Simulation summary

reaction MoH2Cp2* → MoH2(Cp)* + (Cp)* on Mo(110) precovered with 11.4 NH per nm², 1.75 nm² of surface per periodic cell | harmonic transition-state theory on rev-vdW-DF2 (remark: this method missed its lab check on clean surfaces' barriers; it may split as it lands; may be too fast, as any rise to the separated fragments isn't counted) | log10 of the forward rate constant in s⁻¹ (200 °C) -6.3 | log10 of the forward rate constant in s⁻¹ (300 °C) -3.0 | log10 of the forward rate constant in s⁻¹ (400 °C) -0.7